CsB3S5 in P1 by PBEsol (remark: without LO-TO splitting) → highest zone-center phonon 955 cm-1
Au₂CdSiS₄ in Pmn2₁ by PBEsol (remark: without LO-TO splitting) → highest zone-center phonon 505 cm-1
ordered K₀.₅Na₀.₅CdBi in P4mm by HSE06 (remark: without LO-TO splitting) → highest zone-center phonon 136 cm-1
NaAlGeO₄ in I4̄ by SevenNet-l3i5 (machine-learned potential) (remark: without LO-TO splitting) → highest zone-center phonon 841 cm-1